First-principles data

- molybdenum monocarbide [P-6m2, No. 187], In substituting for Mo: r2SCAN (remark: not checked against measurements) solution energy (against bulk In and bulk Mo) 5.16 eV
- zirconium carbide [Fm-3m, No. 225], Rh substituting for C, chemical potentials bounded by the elemental phases or spontaneous vacancy formation, competing compounds not considered: optB86b-vdW on r²SCAN geometries (remark: not checked against measurements) solution energy (Zr-rich, Rh from bulk Rh) 3.17 eV, solution energy (C-rich, Rh from bulk Rh) 4.36 eV